Calculations on an In atom (bonded to 5 O at 2.03 to 2.47 Å) in low-density a-InGaZnO4 model with ρ = 5.24 g·cm⁻³ (melt-quench model no. 6, without defects) with r2SCAN with semicore states (remark: such values missed their lab check, which had only other elements; a learned potential made the glass) yield a quadrupole coupling C_Q of ¹¹⁵In of 229 MHz.